Q: What does r²SCAN+rVV10 give for wurtzite ZnO with Cd on 25% of the cation sites ((0001) film at -2% biaxial strain, one quasi-random Zn36Cd12O48 cell, single domain) (remark: not checked against measurements)?
A: The stiffness coefficient C11 is 186 GPa, the stiffness coefficient C12 is 129 GPa, the stiffness coefficient C13 is 122 GPa, the stiffness coefficient C33 is 224 GPa and the stiffness coefficient C44 is 25 GPa.

Task: estimate the DFT-HSE06 result for wurtzite Ga$_{0.75}$Sc$_{0.25}$N with 16.7% Gd on the cation sublattice (single-domain, fully relaxed Ga$_{28}$Sc$_{12}$Gd$_{8}$N$_{48}$ supercell, one special quasi-random structure) (remark: not checked against measurements).
Answer: stiffness coefficient C11 245 GPa, stiffness coefficient C12 131 GPa, stiffness coefficient C13 118 GPa, stiffness coefficient C33 197 GPa and stiffness coefficient C44 72 GPa

Task: estimate the DFT-HSE06 result for wurtzite AlN with Zn on 8.33% of the cation sites and Ta on 4.17% of the cation sites (stress-free, one quasi-random Al42Zn4Ta2N48 cell, single domain) (remark: not checked against measurements).
Answer: stiffness coefficient C11 375 GPa, stiffness coefficient C12 139 GPa, stiffness coefficient C13 114 GPa, stiffness coefficient C33 342 GPa and stiffness coefficient C44 112 GPa

Q: What does DFT-r2SCAN give for Ga-doped polar orthorhombic Hf$_{0.5}$Zr$_{0.5}$O$_{2}$ (Pca2₁) with Ga on 6.25% of cation sites and charge-compensating vacancies on 1.56% of O sites (Hf$_{15}$Zr$_{15}$Ga$_{2}$O$_{63}$ SQS (one configuration), (111) film, in-plane strain 0% biaxial, single domain, long axis labelled 1, polarization axis labelled 3 with its sense taken from the fluorite parent) (remark: not checked against measurements)?
A: The stiffness coefficient C11 is 315 GPa, the stiffness coefficient C22 is 387 GPa, the stiffness coefficient C33 is 395 GPa, the stiffness coefficient C23 is 131 GPa, the stiffness coefficient C13 is 96 GPa and the stiffness coefficient C12 is 123 GPa.

Task: estimate the r²SCAN+rVV10 result for vacancy-compensated 12.5 cation% Al-doped HfO$_{2}$ in the polar Pca21 structure (3.12% of O sites vacant, layer-by-layer dopant filling of adjoining cation planes stacked along a) (σ = 0, Hf$_{28}$Al$_{4}$O$_{62}$ simulation cell, monodomain, direction 1 = longest axis, direction 3 = +P defined from the fluorite structure) (remark: not checked against measurements).
Answer: stiffness coefficient C11 285 GPa, stiffness coefficient C22 375 GPa, stiffness coefficient C33 370 GPa, stiffness coefficient C23 122 GPa, stiffness coefficient C13 78 GPa and stiffness coefficient C12 114 GPa

Q: What does DFT (LDA) give for wurtzite ZnO co-doped with Na (4.17% of cation sites) and Y (4.17% of cation sites) (single-domain, fully relaxed Zn$_{44}$Na$_{2}$Y$_{2}$O$_{48}$ supercell, one special quasi-random structure) (remark: not checked against measurements)?
A: The stiffness coefficient C11 is 205 GPa, the stiffness coefficient C12 is 131 GPa, the stiffness coefficient C13 is 118 GPa, the stiffness coefficient C33 is 199 GPa and the stiffness coefficient C44 is 36 GPa.

Task: estimate the DFT-r2SCAN result for wurtzite AlN with Be on 16.7% of the cation sites and Si on 16.7% of the cation sites (stress-free, one quasi-random Al32Be8Si8N48 cell, single domain) (remark: not checked against measurements).
Answer: stiffness coefficient C11 398 GPa, stiffness coefficient C12 123 GPa, stiffness coefficient C13 101 GPa, stiffness coefficient C33 388 GPa and stiffness coefficient C44 126 GPa

Q: What does r²SCAN+rVV10 give for wurtzite Ga$_{0.75}$Sc$_{0.25}$N with 12.5% Y on the cation sublattice (single-domain, fully relaxed Ga$_{30}$Sc$_{12}$Y$_{6}$N$_{48}$ supercell, one special quasi-random structure) (remark: not checked against measurements)?
A: The stiffness coefficient C11 is 257 GPa, the stiffness coefficient C12 is 143 GPa, the stiffness coefficient C13 is 122 GPa, the stiffness coefficient C33 is 199 GPa and the stiffness coefficient C44 is 76 GPa.

Q: What does DFT-PBEsol give for ZrO$_{2}$:(Ta,N) in the polar Pca2₁ phase, 6.25% cation-site Ta and 3.12% anion-site N (stress-free, one Zr$_{30}$Ta$_{2}$O$_{62}$N$_{2}$ SQS, monodomain, 1 = long axis, 3 = polarization direction with fluorite as the nonpolar reference) (remark: not checked against measurements)?
A: The stiffness coefficient C11 is 365 GPa, the stiffness coefficient C22 is 379 GPa, the stiffness coefficient C33 is 373 GPa, the stiffness coefficient C23 is 128 GPa, the stiffness coefficient C13 is 112 GPa and the stiffness coefficient C12 is 143 GPa.

Task: estimate the DFT (LDA) result for polar o-ZrO$_{2}$ co-doped on the cation sublattice with Ca (3.12%) and Ta (6.25%) (stress-free, one Zr$_{29}$Ta$_{2}$CaO$_{64}$ SQS, monodomain, 1 = long axis, 3 = polarization direction with fluorite as the nonpolar reference) (remark: not checked against measurements).
Answer: stiffness coefficient C11 395 GPa, stiffness coefficient C22 386 GPa, stiffness coefficient C33 365 GPa, stiffness coefficient C23 131 GPa, stiffness coefficient C13 126 GPa and stiffness coefficient C12 163 GPa

Task: estimate the DFT-PBEsol result for wurtzite Al0.67Sc0.33N with La on 2.08% of the cation sites (stress-free, one quasi-random Al31Sc16LaN48 cell, single domain) (remark: not checked against measurements).
Answer: stiffness coefficient C11 283 GPa, stiffness coefficient C12 144 GPa, stiffness coefficient C13 130 GPa, stiffness coefficient C33 188 GPa and stiffness coefficient C44 92 GPa

Q: What does DFT-PBEsol give for wurtzite AlN with 8.33% Lu on the cation sublattice ((0001) film, -3% epitaxial strain, one Al$_{44}$Lu$_{4}$N$_{48}$ SQS supercell, single-domain state) (remark: not checked against measurements)?
A: The stiffness coefficient C11 is 385 GPa, the stiffness coefficient C12 is 172 GPa, the stiffness coefficient C13 is 123 GPa, the stiffness coefficient C33 is 381 GPa and the stiffness coefficient C44 is 86 GPa.

Task: estimate the r²SCAN+rVV10 result for Er-doped polar orthorhombic Hf$_{0.5}$Zr$_{0.5}$O$_{2}$ (Pca2₁) with Er on 6.25% of cation sites and charge-compensating vacancies on 1.56% of O sites (Hf$_{15}$Zr$_{15}$Er$_{2}$O$_{63}$ SQS (one configuration), (001) film, in-plane strain +2% biaxial, single domain, long axis labelled 1, polarization axis labelled 3 with its sense taken from the fluorite parent) (remark: not checked against measurements).
Answer: stiffness coefficient C11 263 GPa, stiffness coefficient C22 360 GPa, stiffness coefficient C33 347 GPa, stiffness coefficient C23 109 GPa, stiffness coefficient C13 78 GPa and stiffness coefficient C12 83 GPa

Q: What does DFT (LDA) give for Gd,Ti-codoped polar orthorhombic (Pca2_1) HfO$_{2}$ with Gd on 12.5% and Ti on 6.25% of the cation sites and compensating vacancies on 3.12% of the O sites (stress-free, one Hf$_{26}$Gd$_{4}$Ti$_{2}$O$_{62}$ SQS, monodomain, 1 = long axis, 3 = polarization direction with fluorite as the nonpolar reference) (remark: not checked against measurements; the polar phase is strongly distorted)?
A: The stiffness coefficient C11 is 374 GPa, the stiffness coefficient C22 is 399 GPa, the stiffness coefficient C33 is 395 GPa, the stiffness coefficient C23 is 140 GPa, the stiffness coefficient C13 is 124 GPa and the stiffness coefficient C12 is 158 GPa.

Q: What does DFT-PBEsol give for wurtzite GaN:Si with 18.8% cation-site substitution and 6.25% of cation sites vacant for charge compensation (single-domain, fully relaxed Ga$_{36}$Si$_{9}$N$_{48}$ supercell, one special quasi-random structure) (remark: not checked against measurements)?
A: The stiffness coefficient C11 is 326 GPa, the stiffness coefficient C12 is 117 GPa, the stiffness coefficient C13 is 85 GPa, the stiffness coefficient C33 is 352 GPa and the stiffness coefficient C44 is 89 GPa.

Task: estimate the DFT-PBEsol result for wurtzite AlN with 33.3% Dy on the cation sublattice (single-domain, fully relaxed Al$_{32}$Dy$_{16}$N$_{48}$ supercell, one special quasi-random structure) (remark: not checked against measurements).
Answer: stiffness coefficient C11 244 GPa, stiffness coefficient C12 129 GPa, stiffness coefficient C13 120 GPa, stiffness coefficient C33 216 GPa and stiffness coefficient C44 71 GPa

Q: What does DFT-HSE06 give for wurtzite GaN co-doped with Be (16.7% of cation sites) and Zr (16.7% of cation sites) (single-domain, fully relaxed Ga$_{32}$Be$_{8}$Zr$_{8}$N$_{48}$ supercell, one special quasi-random structure) (remark: not checked against measurements)?
A: The stiffness coefficient C11 is 298 GPa, the stiffness coefficient C12 is 133 GPa, the stiffness coefficient C13 is 119 GPa, the stiffness coefficient C33 is 281 GPa and the stiffness coefficient C44 is 89 GPa.

Q: What does r²SCAN+rVV10 give for In-doped polar orthorhombic ZrO$_{2}$ (Pca2₁) with In on 12.5% of cation sites and charge-compensating vacancies on 3.12% of O sites (stress-free, one Zr$_{28}$In$_{4}$O$_{62}$ SQS, monodomain, 1 = long axis, 3 = polarization direction with fluorite as the nonpolar reference) (remark: not checked against measurements)?
A: The stiffness coefficient C11 is 326 GPa, the stiffness coefficient C22 is 364 GPa, the stiffness coefficient C33 is 355 GPa, the stiffness coefficient C23 is 127 GPa, the stiffness coefficient C13 is 101 GPa and the stiffness coefficient C12 is 136 GPa.

Task: estimate the DFT-PBEsol result for polar orthorhombic (Pca21) HfO2 with Mo on 6.25% of the cation sites and compensating vacancies on 3.12% of the cation sites (stress-free, one quasi-random Hf29Mo2O64 cell, single domain, axis 1 the long one and 3 along the polarization as counted from fluorite) (remark: not checked against measurements).
Answer: stiffness coefficient C11 324 GPa, stiffness coefficient C22 350 GPa, stiffness coefficient C33 341 GPa, stiffness coefficient C23 114 GPa, stiffness coefficient C13 94 GPa and stiffness coefficient C12 124 GPa

Q: What does DFT (LDA) give for wurtzite Ga$_{0.75}$Sc$_{0.25}$N with 8.33% La on the cation sublattice (single-domain, fully relaxed Ga$_{32}$Sc$_{12}$La$_{4}$N$_{48}$ supercell, one special quasi-random structure) (remark: not checked against measurements)?
A: The stiffness coefficient C11 is 252 GPa, the stiffness coefficient C12 is 140 GPa, the stiffness coefficient C13 is 115 GPa, the stiffness coefficient C33 is 221 GPa and the stiffness coefficient C44 is 64 GPa.

Q: What does DFT-r2SCAN give for wurtzite Al$_{0.67}$Sc$_{0.33}$N in which Be replaces 6.25% of the cations and 2.08% of the N sites are left vacant for charge compensation (single-domain, fully relaxed Al$_{29}$Sc$_{16}$Be$_{3}$N$_{47}$ supercell, one special quasi-random structure) (remark: not checked against measurements)?
A: The stiffness coefficient C11 is 281 GPa, the stiffness coefficient C12 is 130 GPa, the stiffness coefficient C13 is 119 GPa, the stiffness coefficient C33 is 204 GPa and the stiffness coefficient C44 is 90 GPa.

Q: What does DFT-PBEsol give for Al-doped polar orthorhombic Hf$_{0.5}$Zr$_{0.5}$O$_{2}$ (Pca2₁) with Al on 6.25% of cation sites and charge-compensating vacancies on 1.56% of O sites (Hf$_{15}$Zr$_{15}$Al$_{2}$O$_{63}$ SQS (one configuration), (001) film, in-plane strain +1% biaxial, single domain, long axis labelled 1, polarization axis labelled 3 with its sense taken from the fluorite parent) (remark: not checked against measurements)?
A: The stiffness coefficient C11 is 278 GPa, the stiffness coefficient C22 is 361 GPa, the stiffness coefficient C33 is 366 GPa, the stiffness coefficient C23 is 122 GPa, the stiffness coefficient C13 is 89 GPa and the stiffness coefficient C12 is 101 GPa.

Task: estimate the DFT-r2SCAN result for polar orthorhombic (Pca21) Hf0.5Zr0.5O2 with Ge on 6.25% of the cation sites and uncompensated vacancies on 1.56% of the O sites (stress-free, one quasi-random Hf15Zr15Ge2O63 cell, single domain, axis 1 the long one and 3 along the polarization as counted from fluorite) (remark: not checked against measurements).
Answer: stiffness coefficient C11 325 GPa, stiffness coefficient C22 370 GPa, stiffness coefficient C33 363 GPa, stiffness coefficient C23 121 GPa, stiffness coefficient C13 93 GPa and stiffness coefficient C12 122 GPa

Task: estimate the DFT-PBEsol result for wurtzite AlN with 33.3% Y on the cation sublattice ((0001) film, -1% epitaxial strain, one Al$_{32}$Y$_{16}$N$_{48}$ SQS supercell, single-domain state) (remark: not checked against measurements).
Answer: stiffness coefficient C11 248 GPa, stiffness coefficient C12 135 GPa, stiffness coefficient C13 124 GPa, stiffness coefficient C33 221 GPa and stiffness coefficient C44 65 GPa